Relaxed structures from a DFT study of these cases:
- bis(ethylbenzene)molybdenum adsorbed on bare Cu(111)
- the reaction Mo(PhEt)2 → Mo(PhEt)* + PhEt* (Mo(PhEt)2 = bis(ethylbenzene)molybdenum) on bare Cu(111)
- the reaction Mo(PhEt)2 → MoC8H10* + C8H10* (Mo(PhEt)2 = bis(ethylbenzene)molybdenum) on bare Cu(111)
- the reaction Mo(PhEt)2 → C16H19Mo* + H* (by C-H scission; Mo(PhEt)2 = bis(ethylbenzene)molybdenum) on bare Cu(111)

They can include metastable forms and reference structures, such as a clean host or a free molecule. Learned potentials proposed many of the starting structures, and made any amorphous part.

A slab (C16Cu108H20Mo), relaxed in r2SCAN+rVV10 with the first 54 atoms held:
145
Lattice="13.0813 0 0 -6.5407 11.3288 0 0 0 30" pbc="T T F"
Cu 2.907 0 6
Cu 7.267 0 6
Cu 11.628 0 6
Cu 0.727 1.259 6
Cu 5.087 1.259 6
Cu 9.448 1.259 6
Cu -1.454 2.518 6
Cu 2.907 2.518 6
Cu 7.267 2.518 6
Cu 0.727 3.776 6
Cu 5.087 3.776 6
Cu 9.448 3.776 6
Cu -1.454 5.035 6
Cu 2.907 5.035 6
Cu 7.267 5.035 6
Cu -3.634 6.294 6
Cu 0.727 6.294 6
Cu 5.087 6.294 6
Cu -1.454 7.553 6
Cu 2.907 7.553 6
Cu 7.267 7.553 6
Cu -3.634 8.811 6
Cu 0.727 8.811 6
Cu 5.087 8.811 6
Cu -5.814 10.07 6
Cu -1.453 10.07 6
Cu 2.907 10.07 6
Cu 1.454 0 8.056
Cu 5.814 0 8.056
Cu 10.174 0 8.056
Cu -0.727 1.259 8.056
Cu 3.634 1.259 8.056
Cu 7.994 1.259 8.056
Cu 1.454 2.518 8.056
Cu 5.814 2.518 8.056
Cu 10.174 2.518 8.056
Cu -0.727 3.776 8.056
Cu 3.634 3.776 8.056
Cu 7.994 3.776 8.056
Cu -2.907 5.035 8.056
Cu 1.454 5.035 8.056
Cu 5.814 5.035 8.056
Cu -0.727 6.294 8.056
Cu 3.634 6.294 8.056
Cu 7.994 6.294 8.056
Cu -2.907 7.553 8.056
Cu 1.454 7.553 8.056
Cu 5.814 7.553 8.056
Cu -5.087 8.811 8.056
Cu -0.727 8.811 8.056
Cu 3.634 8.811 8.056
Cu -2.907 10.07 8.056
Cu 1.454 10.07 8.056
Cu 5.814 10.07 8.056
Cu -2.13 6.294 10.027
Cu 8.715 -0.001 10.099
Cu 2.173 1.253 10.107
Cu 6.54 1.259 10.104
Cu 10.897 1.268 10.109
Cu -0.012 2.514 10.128
Cu 4.359 2.507 10.095
Cu 8.719 2.524 10.113
Cu 2.184 3.769 10.094
Cu 6.535 3.773 10.099
Cu 10.887 3.783 10.132
Cu 0.006 5.03 10.105
Cu 4.368 5.032 10.095
Cu 8.702 5.017 10.065
Cu 2.184 6.294 10.094
Cu 6.545 6.293 10.109
Cu 0.005 7.56 10.103
Cu 4.362 7.551 10.1
Cu 8.703 7.568 10.07
Cu -2.194 8.8 10.122
Cu 2.179 8.814 10.099
Cu 6.532 8.807 10.099
Cu -4.359 10.059 10.113
Cu -0.008 10.068 10.102
Cu 4.355 10.072 10.093
Cu -2.183 11.319 10.1
Cu 6.54 11.325 10.108
Cu -3.535 6.288 11.922
Cu 5.079 1.248 12.142
Cu 9.426 1.267 12.132
Cu 2.91 2.507 12.133
Cu 0.743 3.788 12.124
Cu 5.072 3.761 12.129
Cu 2.918 5.038 12.122
Cu 0.739 6.308 12.129
Cu 5.079 6.295 12.134
Cu 2.908 7.559 12.139
Cu 0.727 8.816 12.143
Cu 5.072 8.819 12.132
Cu -1.463 10.06 12.145
Cu 2.899 10.076 12.142
Cu 7.262 10.057 12.14
Cu -3.632 11.304 12.136
Cu 0.718 11.328 12.143
Cu 5.074 11.321 12.125
Cu 0.729 1.244 12.163
Cu 7.253 2.513 12.15
Cu 11.599 2.524 12.172
Cu 9.403 3.821 12.222
Cu -1.44 5.042 12.16
Cu 7.234 5.022 12.177
Cu -1.44 7.549 12.169
Cu 7.249 7.556 12.184
Cu -3.653 8.76 12.223
Mo 8.521 6.265 14.075
H 1.024 5.958 14.594
H 3.275 4.841 14.713
H 11.817 0.58 14.846
C -0.74 1.526 14.93
H 10.545 2.72 14.888
H 5.717 5.406 14.934
H -2.791 9.33 14.906
H -5.318 9.647 14.912
H 1.214 0.632 14.999
C 0.649 1.557 15.022
C -1.453 2.727 14.96
H 6.1 7.871 14.985
C -0.774 3.933 15.106
H -1.335 4.865 15.121
C 1.321 2.771 15.174
C 0.62 3.977 15.239
H 2.402 2.768 15.252
C 6.659 5.796 15.294
C 6.882 7.199 15.316
C 1.289 5.309 15.446
H 7.542 3.835 15.608
C 2.799 5.282 15.597
C 7.691 4.903 15.68
H 3.188 6.296 15.701
C 8.132 7.742 15.737
H -3.309 10.823 15.684
C -4.776 9.237 15.775
C -3.339 9.734 15.763
C 8.936 5.428 16.115
C -3.93 6.834 16.147
H 0.834 5.79 16.319
H 9.742 4.755 16.376
H -2.952 7.213 16.41
H 3.112 4.705 16.471
H -2.805 9.46 16.674
H -5.289 9.617 16.669

A slab (C16Cu108H20Mo, net moment 0.6 μB), relaxed in r2SCAN+rVV10 with the first 54 atoms held:
145
Lattice="13.0813 0 0 -6.5407 11.3288 0 0 0 30" pbc="T T F"
Cu 2.907 0 6
Cu 7.267 0 6
Cu 11.628 0 6
Cu 0.727 1.259 6
Cu 5.087 1.259 6
Cu 9.448 1.259 6
Cu -1.454 2.518 6
Cu 2.907 2.518 6
Cu 7.267 2.518 6
Cu 0.727 3.776 6
Cu 5.087 3.776 6
Cu 9.448 3.776 6
Cu -1.454 5.035 6
Cu 2.907 5.035 6
Cu 7.267 5.035 6
Cu -3.634 6.294 6
Cu 0.727 6.294 6
Cu 5.087 6.294 6
Cu -1.454 7.553 6
Cu 2.907 7.553 6
Cu 7.267 7.553 6
Cu -3.634 8.811 6
Cu 0.727 8.811 6
Cu 5.087 8.811 6
Cu -5.814 10.07 6
Cu -1.453 10.07 6
Cu 2.907 10.07 6
Cu 1.454 0 8.056
Cu 5.814 0 8.056
Cu 10.174 0 8.056
Cu -0.727 1.259 8.056
Cu 3.634 1.259 8.056
Cu 7.994 1.259 8.056
Cu 1.454 2.518 8.056
Cu 5.814 2.518 8.056
Cu 10.174 2.518 8.056
Cu -0.727 3.776 8.056
Cu 3.634 3.776 8.056
Cu 7.994 3.776 8.056
Cu -2.907 5.035 8.056
Cu 1.454 5.035 8.056
Cu 5.814 5.035 8.056
Cu -0.727 6.294 8.056
Cu 3.634 6.294 8.056
Cu 7.994 6.294 8.056
Cu -2.907 7.553 8.056
Cu 1.454 7.553 8.056
Cu 5.814 7.553 8.056
Cu -5.087 8.811 8.056
Cu -0.727 8.811 8.056
Cu 3.634 8.811 8.056
Cu -2.907 10.07 8.056
Cu 1.454 10.07 8.056
Cu 5.814 10.07 8.056
Cu 4.36 -0.001 10.101
Cu 13.079 0.001 10.101
Cu 2.179 1.258 10.101
Cu 6.539 1.256 10.103
Cu 10.899 1.256 10.1
Cu -0.001 2.516 10.1
Cu 4.36 2.515 10.102
Cu 8.718 2.512 10.098
Cu 2.182 3.774 10.101
Cu 6.539 3.77 10.098
Cu 10.899 3.771 10.094
Cu 0.004 5.033 10.094
Cu 4.361 5.032 10.101
Cu 8.72 5.032 10.094
Cu -2.179 6.295 10.091
Cu 2.184 6.292 10.099
Cu 6.539 6.29 10.095
Cu -4.361 7.553 10.093
Cu 0.002 7.552 10.099
Cu 4.362 7.551 10.101
Cu -2.179 8.813 10.096
Cu 2.181 8.81 10.101
Cu 6.538 8.813 10.097
Cu -4.362 10.071 10.099
Cu 0 10.07 10.101
Cu 4.359 10.069 10.102
Cu 2.179 11.327 10.102
Cu 0.725 1.258 12.141
Cu 5.087 1.256 12.144
Cu 9.446 1.258 12.143
Cu 2.907 2.515 12.143
Cu 7.267 2.515 12.145
Cu 11.625 2.515 12.139
Cu 0.727 3.773 12.138
Cu 5.088 3.773 12.143
Cu 9.443 3.772 12.132
Cu -1.451 5.031 12.111
Cu 2.908 5.032 12.14
Cu 7.266 5.029 12.13
Cu 0.728 6.291 12.132
Cu 5.088 6.29 12.141
Cu 9.448 6.29 12.12
Cu -1.454 7.553 12.133
Cu 2.908 7.551 12.139
Cu 7.264 7.552 12.12
Cu -3.631 8.809 12.131
Cu 0.726 8.811 12.139
Cu 5.087 8.81 12.141
Cu -1.454 10.068 12.144
Cu 2.906 10.068 12.143
Cu 7.266 10.068 12.136
Cu -3.633 11.327 12.139
Cu 0.726 11.326 12.144
Cu 5.086 11.328 12.142
H -1.844 5.376 14.369
H 8.205 7.042 14.39
H 0.956 6.165 14.941
H -1.083 7.625 14.993
H -3.321 8.852 14.956
H -5.619 9.866 14.998
H 10.089 3.289 15.059
H 7.031 4.987 15.127
H 1.365 7.835 15.327
H -4.369 11.065 15.324
C -1.917 5.13 15.429
C 8.069 6.859 15.456
C 0.84 6.951 15.694
C -4.851 10.167 15.717
C 10.503 3.944 15.82
C 7.401 5.684 15.873
C -0.64 7.259 15.927
C -3.826 9.048 15.91
C -1.386 6.04 16.381
C -4.478 7.785 16.39
H 1.325 6.612 16.612
H -3.055 9.36 16.621
H -0.749 8.056 16.668
H -5.347 10.418 16.657
Mo 9.471 5.708 16.825
C 10.356 3.645 17.197
C 7.258 5.413 17.256
H 9.826 2.755 17.507
H 6.772 4.503 17.585
C -1.535 5.723 17.76
C 8.445 7.504 17.775
C -2.198 4.537 18.168
C 7.777 6.329 18.208
H -1.158 6.413 18.507
H -4.217 8.185 18.507
H -2.328 4.327 19.222
H 7.687 6.119 19.266

A slab (C16Cu108H20Mo, net moment 0.6 μB), relaxed in r2SCAN+rVV10 with the first 54 atoms held:
145
Lattice="13.0813 0 0 -6.5407 11.3288 0 0 0 30" pbc="T T F"
Cu 2.907 0 6
Cu 7.267 0 6
Cu 11.628 0 6
Cu 0.727 1.259 6
Cu 5.087 1.259 6
Cu 9.448 1.259 6
Cu -1.454 2.518 6
Cu 2.907 2.518 6
Cu 7.267 2.518 6
Cu 0.727 3.776 6
Cu 5.087 3.776 6
Cu 9.448 3.776 6
Cu -1.454 5.035 6
Cu 2.907 5.035 6
Cu 7.267 5.035 6
Cu -3.634 6.294 6
Cu 0.727 6.294 6
Cu 5.087 6.294 6
Cu -1.454 7.553 6
Cu 2.907 7.553 6
Cu 7.267 7.553 6
Cu -3.634 8.811 6
Cu 0.727 8.811 6
Cu 5.087 8.811 6
Cu -5.814 10.07 6
Cu -1.453 10.07 6
Cu 2.907 10.07 6
Cu 1.454 0 8.056
Cu 5.814 0 8.056
Cu 10.174 0 8.056
Cu -0.727 1.259 8.056
Cu 3.634 1.259 8.056
Cu 7.994 1.259 8.056
Cu 1.454 2.518 8.056
Cu 5.814 2.518 8.056
Cu 10.174 2.518 8.056
Cu -0.727 3.776 8.056
Cu 3.634 3.776 8.056
Cu 7.994 3.776 8.056
Cu -2.907 5.035 8.056
Cu 1.454 5.035 8.056
Cu 5.814 5.035 8.056
Cu -0.727 6.294 8.056
Cu 3.634 6.294 8.056
Cu 7.994 6.294 8.056
Cu -2.907 7.553 8.056
Cu 1.454 7.553 8.056
Cu 5.814 7.553 8.056
Cu -5.087 8.811 8.056
Cu -0.727 8.811 8.056
Cu 3.634 8.811 8.056
Cu -2.907 10.07 8.056
Cu 1.454 10.07 8.056
Cu 5.814 10.07 8.056
Cu -0.002 0.001 10.099
Cu 4.36 -0.001 10.101
Cu 8.718 0 10.101
Cu 2.18 1.258 10.101
Cu 6.539 1.257 10.102
Cu 10.898 1.261 10.1
Cu -0.002 2.517 10.101
Cu 4.359 2.515 10.103
Cu 8.718 2.516 10.101
Cu 2.179 3.774 10.102
Cu 6.537 3.772 10.099
Cu 10.899 3.776 10.101
Cu 0 5.033 10.101
Cu 4.358 5.029 10.098
Cu 8.718 5.031 10.095
Cu -2.177 6.292 10.096
Cu 2.18 6.29 10.101
Cu 6.539 6.291 10.094
Cu 4.358 7.548 10.094
Cu -4.359 7.553 10.092
Cu 0.002 7.551 10.1
Cu -2.178 8.81 10.099
Cu 2.18 8.809 10.1
Cu 6.541 8.812 10.092
Cu -4.359 10.072 10.096
Cu 0 10.069 10.101
Cu 4.357 10.072 10.095
Cu 11.625 -0.001 12.133
Cu 0.727 1.258 12.138
Cu 5.085 1.257 12.144
Cu 9.445 1.258 12.14
Cu 2.906 2.515 12.144
Cu 7.265 2.517 12.143
Cu 11.626 2.518 12.139
Cu 0.726 3.774 12.142
Cu 5.086 3.774 12.145
Cu 9.444 3.775 12.141
Cu -1.454 5.033 12.141
Cu 2.907 5.033 12.143
Cu 7.263 5.031 12.132
Cu -3.632 6.29 12.117
Cu 0.727 6.291 12.141
Cu 5.085 6.287 12.13
Cu 2.906 7.549 12.14
Cu 7.266 7.55 12.12
Cu -1.454 7.551 12.136
Cu -3.636 8.813 12.132
Cu 0.727 8.81 12.14
Cu 5.082 8.811 12.113
Cu -5.812 10.07 12.131
Cu -1.455 10.07 12.139
Cu 2.904 10.069 12.139
Cu -3.635 11.327 12.145
Cu 0.725 11.327 12.142
H 8.809 6.841 14.386
H 5.771 8.528 14.363
H 11.542 0.012 14.942
H -1.471 7.673 15.022
H -3.535 9.102 14.975
H -5.775 10.346 14.961
H 7.663 4.76 15.098
H 4.598 6.463 15.076
H -0.309 1.223 15.298
C 8.721 6.616 15.45
C 5.612 8.343 15.426
H -1.102 9.36 15.371
C 12.289 0.321 15.68
C -1.623 8.477 15.748
C 4.948 7.162 15.829
C 8.063 5.431 15.853
C -3.113 8.766 15.93
C 6.776 10.54 15.902
C -3.853 7.547 16.394
C 6.123 9.274 16.37
H 11.765 0.57 16.606
H -3.256 9.58 16.646
H -5.555 10.86 16.631
H -1.16 8.174 16.69
Mo 7.001 7.204 16.817
C 7.899 5.155 17.233
C 4.785 6.887 17.21
H 4.304 5.971 17.529
H 7.372 4.265 17.551
C -4.018 7.253 17.776
C 5.944 8.988 17.752
C 8.406 6.067 18.195
C 5.28 7.806 18.171
H -3.658 7.96 18.516
H 6.345 9.672 18.491
H 5.18 7.59 19.228
H 8.261 5.875 19.251

A slab (C16Cu108H20Mo), relaxed in r2SCAN+rVV10 with the first 54 atoms held:
145
Lattice="13.0813 0 0 -6.5407 11.3288 0 0 0 30" pbc="T T F"
Cu 2.907 0 6
Cu 7.267 0 6
Cu 11.628 0 6
Cu 0.727 1.259 6
Cu 5.087 1.259 6
Cu 9.448 1.259 6
Cu -1.454 2.518 6
Cu 2.907 2.518 6
Cu 7.267 2.518 6
Cu 0.727 3.776 6
Cu 5.087 3.776 6
Cu 9.448 3.776 6
Cu -1.454 5.035 6
Cu 2.907 5.035 6
Cu 7.267 5.035 6
Cu -3.634 6.294 6
Cu 0.727 6.294 6
Cu 5.087 6.294 6
Cu -1.454 7.552 6
Cu 2.907 7.552 6
Cu 7.267 7.552 6
Cu -3.634 8.811 6
Cu 0.727 8.811 6
Cu 5.087 8.811 6
Cu -5.814 10.07 6
Cu -1.454 10.07 6
Cu 2.907 10.07 6
Cu 1.454 0 8.056
Cu 5.814 0 8.056
Cu 10.174 0 8.056
Cu -0.727 1.259 8.056
Cu 3.634 1.259 8.056
Cu 7.994 1.259 8.056
Cu 1.454 2.518 8.056
Cu 5.814 2.518 8.056
Cu 10.174 2.518 8.056
Cu -0.727 3.776 8.056
Cu 3.634 3.776 8.056
Cu 7.994 3.776 8.056
Cu -2.907 5.035 8.056
Cu 1.454 5.035 8.056
Cu 5.814 5.035 8.056
Cu -0.727 6.294 8.056
Cu 3.634 6.294 8.056
Cu 7.994 6.294 8.056
Cu -2.907 7.552 8.056
Cu 1.454 7.552 8.056
Cu 5.814 7.552 8.056
Cu -5.087 8.811 8.056
Cu -0.727 8.811 8.056
Cu 3.634 8.811 8.056
Cu -2.907 10.07 8.056
Cu 1.454 10.07 8.056
Cu 5.814 10.07 8.056
Cu -4.312 7.555 10.029
Cu 4.353 -0.001 10.104
Cu 8.716 0.001 10.094
Cu 2.178 1.249 10.099
Cu 6.536 1.26 10.1
Cu 10.901 1.255 10.11
Cu -0.008 2.511 10.111
Cu 4.361 2.519 10.104
Cu 8.717 2.527 10.109
Cu 2.178 3.765 10.095
Cu 6.54 3.785 10.116
Cu 10.891 3.771 10.129
Cu 0.003 5.029 10.094
Cu 4.354 5.03 10.096
Cu 8.706 5.043 10.133
Cu -2.176 6.291 10.104
Cu 2.187 6.291 10.094
Cu 6.524 6.278 10.069
Cu 0.003 7.554 10.094
Cu 4.365 7.55 10.108
Cu -2.176 8.82 10.104
Cu 2.181 8.81 10.1
Cu 6.523 8.828 10.07
Cu -4.373 10.06 10.123
Cu -0.001 10.074 10.1
Cu 4.352 10.063 10.099
Cu 6.542 11.318 10.112
Cu 7.366 7.56 11.929
Cu 7.262 0.007 12.143
Cu 0.731 1.23 12.135
Cu 5.08 1.259 12.144
Cu 9.433 1.252 12.124
Cu 2.899 2.507 12.141
Cu 7.249 2.53 12.135
Cu 0.727 3.768 12.133
Cu 5.073 3.77 12.148
Cu 2.889 5.018 12.124
Cu -1.44 5.054 12.121
Cu 0.738 6.3 12.12
Cu -1.441 7.568 12.13
Cu 2.899 7.556 12.132
Cu 0.728 8.819 12.14
Cu -1.451 10.077 12.143
Cu 2.895 10.075 12.133
Cu -3.641 11.32 12.149
Cu 5.084 11.308 12.136
Cu 11.63 2.501 12.169
Cu 9.421 3.787 12.17
Cu 7.225 5.086 12.236
Cu -3.623 6.307 12.16
Cu 5.048 6.271 12.166
Cu -3.617 8.813 12.17
Cu 5.078 8.802 12.187
Cu 7.252 10.026 12.226
Mo 6.335 7.46 14.081
H -0.964 7.116 14.634
H 1.284 6.007 14.709
H 9.787 1.748 14.798
H -0.809 1.784 14.884
C -1.369 2.711 14.943
C 10.32 2.69 14.89
H 8.53 3.895 14.925
H 3.575 8.457 14.923
H 4.728 10.641 14.874
C 9.615 3.894 14.972
H 3.823 5.97 14.959
C -0.687 3.918 15.115
C -2.778 5.091 15.135
H 0.396 3.906 15.165
C -1.38 5.124 15.235
H -3.331 6.024 15.19
C 4.633 6.597 15.304
C 4.494 8.011 15.285
C -0.7 6.446 15.469
H 6.367 10.822 15.481
C 0.811 6.406 15.614
H 5.973 4.933 15.709
C 5.851 6.007 15.736
C 5.57 8.861 15.671
C 5.401 10.351 15.691
H 1.203 7.413 15.766
C 6.779 8.255 16.123
C 6.918 6.841 16.16
H -1.147 6.908 16.357
H 7.622 8.887 16.376
H 1.125 5.788 16.459
H 7.863 6.4 16.451
H 11.276 0.595 17.035
C 4.849 10.838 17.031
H 3.872 10.394 17.231
H 5.515 10.563 17.851
